amorphous Ga-Zn-O with Ga:Zn = 1:5, Zn atom (with a share of the trapped electrons; neighbours O at 1.98, 2.04 and 2.09 Å; nearest metal Zn at 2.44 Å; 2.46 Å from the defect) at interstitial H (charge -1; as a hydroxyl; nearest metals Zn at 2.4 Å, Zn at 2.5 Å, Zn at 2.5 Å, Zn at 2.8 Å and Zn at 3.1 Å); HSE06 on r2SCAN geometries (remark: such values missed their lab check; a learned potential made the glass; it may ionize in a larger cell; metals trap two of the electrons, and in HSE06 such forms are almost never as stable as charge +1); ⁶⁷Zn quadrupole coupling C_Q (eQV_zz/h): -15.0 MHz; EFG asymmetry parameter η: 0.34
amorphous In-Ga-Zn oxide (In:Ga:Zn = 1:4:1), O atom (bonded to 3 Ga; 1.67 Å from the defect) at interstitial H (charge -1; as a hydroxyl; nearest metals Ga at 2.3 Å, Ga at 2.4 Å, Ga at 2.6 Å, Ga at 2.7 Å and Ga at 2.8 Å); r²SCAN (remark: not checked against measurements; a learned potential made the glass; metals trap two of the electrons, and in HSE06 such forms are almost never as stable as charge +1; includes a lasting rearrangement of the glass; without the cell's charged background, about 0.2 eV higher per unit of positive charge; with the core hole its sign may differ); initial-state O 1s core-level binding energy shift relative to the O average in the defect-free film: 0.24 eV; initial-state contribution to the O 1s binding energy shift, referenced to the same atom with no defect present: 0.25 eV